Computed values

Compound	Space group	Method	Result
fayalite (Fe₂SiO₄)	-	HSE06	theoretical band gap 3.13 eV
Zr₂TiC₂ (201̄) surface	C2/m	r2SCAN	surface energy 1.88 J/m²